| formula | space group | method | remark | energy of mixing from YInS3 and LaInS3 in the Pnma structure [meV/atom] |
|---|---|---|---|---|
| La3YIn4S12 | Pm, No. 6 | r2SCAN+SOC | doubtful: the cell and its end members may not have kept one structure | 2.755 |